Q: What does PBE+D3(BJ) give for AlB7N6P2 (space group Cm) (under an applied pressure of 3 GPa)?
A: The longest distance from Al to its first shell of neighbours is 1.744 Å and the change in volume is -7.553 %.

Task: estimate the DFT-PBEsol result for Ga3AlO6 (space group Cm) (-2.25% biaxial strain in the (010) plane).
Answer: longest distance from Al to its first shell of neighbours 1.787 Å and strain normal to the (010) plane 1.429 %

Task: estimate the DFT-PBEsol result for Ga2AlAs3 (space group Imm2).
Answer: longest distance from Al to its first shell of neighbours 2.460 Å

Q: What does DFT-PBE give for In3GaAl2N6 (space group Cm) ((100) biaxial strain, ε = +1%)?
A: The longest distance from Al to its first shell of neighbours is 1.981 Å and the strain normal to the (100) plane is -0.826 %.

Q: What does DFT-PBEsol give for GaAl3N4 (space group Cm) ((001) biaxial strain, ε = -0.5%)?
A: The longest distance from Al to its first shell of neighbours is 1.906 Å and the strain normal to the (001) plane is 0.356 %.

Q: What does DFT-r2SCAN give for CoNiAl2 (space group P21) (ε_[100] = -2%, uniaxial)?
A: The longest distance from Al to its first shell of neighbours is 2.875 Å and the mean transverse strain is 0.555 %.

Q: What does DFT-r2SCAN give for Ti2TaNbAl12 (space group Pmmm) (-1% uniaxial strain along [100])?
A: The longest distance from Al to its first shell of neighbours is 2.889 Å and the mean transverse strain is 0.256 %.

Task: estimate the DFT-PBEsol result for InGaAlSb3 (space group Imm2) ((100) biaxial strain, ε = -1%).
Answer: longest distance from Al to its first shell of neighbours 2.677 Å and strain normal to the (100) plane 0.682 %

Q: What does DFT-PBE give for PtNiAl2 (space group Pmn21) (-1.5% uniaxial strain along [010])?
A: The longest distance from Al to its first shell of neighbours is 2.928 Å and the mean transverse strain is 0.382 %.

Q: What does DFT-r2SCAN give for Cs2AlGaS4 (space group C2) (+2.4% biaxial strain in the (001) plane)?
A: The longest distance from Al to its first shell of neighbours is 2.261 Å and the strain normal to the (001) plane is -0.854 %.

Task: estimate the DFT-PBE result for In5AlN3As3 (space group Cm) (ε_[010] = +0.75%, uniaxial).
Answer: longest distance from Al to its first shell of neighbours 1.931 Å and mean transverse strain -0.231 %

Q: What does DFT-PBE give for In2Al3As5 (space group C2) ((001) biaxial strain, ε = -1%)?
A: The longest distance from Al to its first shell of neighbours is 2.487 Å and the strain normal to the (001) plane is 0.797 %.